Calculated properties

- a-SiO$_{2}$ (4.1 OH/nm²), reaction [C5H13O2Si]* + Mo(CO)6 → [C5H13O2Si]Mo(CO)5* + CO at a full inhibitor layer of trimethoxy(propyl)silane (bound by Si(nPr)(OMe)3 + H* → SiC5H13O2* + CH4O; 2.8 per nm²), less one molecule per cell,, 1.45 nm² of surface per supercell: r²SCAN+rVV10 (remark: one patch of a glass that a learned potential made; the slab has a lower form) reacting Mo-O distance at the transition state 2.77 Å, reacting Mo-C distance at the transition state 2.83 Å
- a-Al$_{2}$O$_{3}$ (7.2 OH/nm²), reaction [C2H5O]* + Mo(PhEt)2 → [C2H5O]Mo(PhEt)* + PhEt (Mo(PhEt)2 = bis(ethylbenzene)molybdenum) at a full inhibitor layer of ethanol (bound by EtOH + OH* → C2H5O* + H2O; 5.4 per nm²), 1.11 nm² of surface per supercell: r²SCAN+rVV10 (remark: an unconfirmed saddle; one patch of a glass that a learned potential made; the slab has a lower form) reacting Mo-O distance at the transition state 2.47 Å, reacting Mo-C distance at the transition state (shortest of 6) 2.24 Å, reacting Mo-C distance at the transition state (longest of 6) 2.83 Å
- pristine Mo(110), reaction MoO2Cl2 → MoOCl2* + O* at a full inhibitor layer of aniline (bound by aniline → C6H6N* + ½ H2; 2.6 per nm²), 1.54 nm² of surface per supercell: r²SCAN+rVV10 (remark: the inhibitors move aside, over an unknown barrier) reacting Mo-O distance at the transition state (shorter of two) 2.06 Å, reacting Mo-O distance at the transition state (longer of two) 2.69 Å, reacting Mo-Mo distance at the transition state 4.01 Å